Calculated properties

Formula	Symmetry	System	Method	Remark	Result
GaO₃Si	#162	-	GGA-PBEsol	without LO-TO splitting	highest optical phonon frequency at Γ 796 cm-1
GeSe₂Sn	#156	Li on the Ge site (site 2 of 3), 1 out of 9	HSE	doubtful: it includes the strain energy of another functional's geometry	substitution energy -1.82 eV
Fr3Bi	I4/mmm	-	GGA-PBEsol	-	D(E) averaged from about 0.4 eV below to about 0.4 eV above E_F 0.605 states/eV per atom; VRH shear modulus G 4.41 GPa; VRH Young's modulus 11.59 GPa; elastic stiffness constant C11 12.16 GPa; elastic stiffness constant C12 9.59 GPa; elastic stiffness constant C44 9.40 GPa
SSe₃Sn₄	#8	-	r²SCAN+rVV10	-	optical transition energy (median) 2.713 eV; mixing energy relative to SnSe and SnS in the Cmcm structure 0.698 meV atom⁻¹
InAu2SbBi2	R3m	(11-20) surface, 4.7 Å film	BLYP	-	electron affinity 3.50 eV
Ir₃Pt	#123	Pd on the Pt site, 1 out of 8	SevenNet-l3i5 (machine-learned potential)	-	substitution energy 0.08 eV
BiCa₂S	#166	(11-20) slab, 4.0-Å-thick slab	GGA-PBEsol	doubtful	D(E) averaged from about 0.2 eV below to about 0.2 eV above E_F 0.074 states/eV per atom
CCr₂La₂Si₂	#139	(100) slab, 6.0-Å-thick slab	HSE	-	DOS spin polarization near E_F 43.44 %; highest spin moment of any atom 3.155 μ_B